DFT results

Calculations on a (001) slab of AgAlP2S6 [No. 5] (terminated by 3 S over P) with r2SCAN+rVV10 yield a work of cleavage of 17.8 meV/Å^2 and a direction-averaged surface stress (tensile positive) of 0.0 N/m. With r²SCAN, we obtain for a (010) slab of Cd3O4Zn [No. 31] (terminated by Cd2O2 over CdZnO, from the bulk band edges) a valence band maximum below the vacuum level of 5.70 eV. With r²SCAN, we obtain for the (100) surface of VAuAl [P4/nmm] (ending in VAuAl over VAuAl) a direction-averaged surface stress (tensile positive) of 1.0 N/m. With r2SCAN+rVV10 with HSE06 band edges, we obtain for a N_Te center in alpha-GaTe (most favourable growth environment for this defect, position 4i, (x, y, z) = (0.34, 0, 0.32)) a ΔH_f (E_F = E_VBM + E_g/2) of 1.76 eV. Calculations on a (001) slab of TiZn3Zr2 [No. 123] (terminated by Zn over Zr) with r²SCAN yield a WF of 4.09 eV. Calculations on a Mg_In center in Ag2AlInSe4 [No. 82] with r2SCAN+rVV10 with HSE06 band edges yield an E(0/1-) - E_VBM of 0.09 eV and an E_CBM - E(0/1-) of 1.52 eV. Calculations on Ag on In's site in AgIn3P2Te2 [P-4m2] (site 1d at 0 0 0.5, in the growth that favours it most) with r2SCAN+rVV10 with HSE06 band edges (remark: further charges may be stable) yield a charge-state 0 formation energy (E_F at the VB maximum) of 1.68 eV, a charge-state -1 formation energy (E_F at the VB maximum) of 1.73 eV and a charge-state -2 formation energy (E_F at the VB maximum) of 1.93 eV. With r²SCAN, we obtain for a (001) slab of AuGa7Sr2 [No. 99] (terminated by Ga over 2 Ga and Au and, on the other side, terminated by Sr over Ga) a mean surface excess energy per unit area of 1.01 J/m² and a directionally averaged mean tensile surface stress f of 0.1 N/m. Calculations on a (100) slab of CaO5SiTi [No. 15] (terminated by O over O and CaTiSiO) with r²SCAN yield a surface energy γ of 0.80 J/m². With r2SCAN+rVV10 with HSE06 band edges, we obtain for a V_Cr center in C18H15CrNO3 [No. 2] a zero-phonon line (ZPL) for electron capture at q = 0 of 2.36 eV, a Franck–Condon shift for electron capture at charge 0 of 1.45 eV, an average vibrational quantum for electron capture by a centre of charge 0 of 100 meV and a classical electron capture barrier for charge state 0 of 0.14 eV. Calculations on a (01-15) slab of delafossite CuO2Sm (terminated by half a plane of SmO2 over Cu) with r²SCAN yield a surface energy γ of 1.10 J/m². Calculations on a (10-1) slab of double perovskite CoMnNd2O6 (terminated by O over O and O) with r2SCAN+U yield an outward displacement of the outermost O atoms relative to the slab centre of -0.22 Å. With HSE, we obtain for a (10-1) slab of metavariscite (AlPO4·2H2O) (terminated by H (out of OH) over O (out of AlPO3H), H, O (out of OH), H (out of OH), O, AlPO2H (out of AlPO3H), OH, O (out of OH) and AlPO3H, from the bulk band edges) an electron affinity (EA) of 0.78 eV. Calculations on a F_Se center in AgCdCuSe4Si [No. 82] with HSE yield an E(1+/0) - E_VBM of 1.36 eV and an E_CBM - E(1+/0) of 0.01 eV. With r2SCAN with HSE06 band edges, we obtain for a Cr_Sn center in In4O12Sn3 [No. 1] (site 1a: 0.4 0.69 0.86) an E(2+/1+) - E_VBM of 1.40 eV, an E_CBM - E(2+/1+) of 1.34 eV, an E(1+/0) - E_VBM of 1.81 eV, an E_CBM - E(1+/0) of 0.93 eV, an E(0/1-) - E_VBM of 2.43 eV and an E_CBM - E(0/1-) of 0.32 eV. With r²SCAN, we obtain for a self-trapped electron in KTlO2 [R-3m] (remark: no self-trapped carrier was found) a trapping energy E_trap of 0.00 eV.